{"compound": "aluminium nitride", "system": "(10-10)-oriented film, about 14 Å thick, with In for the outermost Al", "method": "PBE0@PBE", "theoretical band gap [eV]": 2.43}
{"compound": "PtSnSe2S2", "system": "free-standing 2D crystal", "method": "WC", "ionization energy [eV]": 5.89}
{"compound": "ordered Na0.5Li0.5Ta0.5Nb0.5O3", "space_group": "R3", "method": "PBEsol", "mean electron mass [m_e]": 1.15}
{"compound": "MoCr2O9", "space_group": "Cmmm", "method": "PBEsol", "density [g/cm³]": 3.572, "mean distance to the nearest neighbour [Å]": 1.805, "lattice constant a [Å]": 6.957, "lattice constant b [Å]": 12.52, "lattice constant c [Å]": 3.673, "mean distance from Cr to its 6 nearest neighbours [Å]": 1.805}